Simulation summary

compound & symmetry & system & method & result \\
\hline
Sb$_{2}$AsS$_{2}$ & C2/m & As 3d5/2 core level & HSE06 & binding energy E$_{B}$ (E$_{VBM}$ = 0) 40.53 eV \\
CaAlTaO$_{5}$ & C2/c & electrons & HSE06 + SOC & absolute Seebeck coefficient S(T = 600 K) at doping level N = 1e+18 cm⁻³ -706 uV/K; absolute Seebeck coefficient S(T = 600 K) at doping level N = 1e+19 cm⁻³ -509 uV/K; absolute Seebeck coefficient S(T = 600 K) at doping level N = 1e+20 cm⁻³ -316 uV/K; absolute Seebeck coefficient S(T = 600 K) at doping level N = 1e+21 cm⁻³ -149 uV/K \\
Nd$_{2}$Ti$_{2}$O$_{5}$S$_{2}$ & I4/mmm & - & r2SCAN & average self-force constant of Nd 200 N/m; average self-force constant of Ti 316 N/m; average self-force constant of O 176 N/m; average self-force constant of S 128 N/m \\
Rb$_{3}$Er(PO$_{4}$)$_{2}$ & P-3m1 & electrons & HSE06 & (PF/τ)_max (300 K) 2.8 ×10¹⁰ W/(m K² s); (PF/τ)_max (600 K) 7.8 ×10¹⁰ W/(m K² s); (PF/τ)_max (900 K) 14 ×10¹⁰ W/(m K² s) \\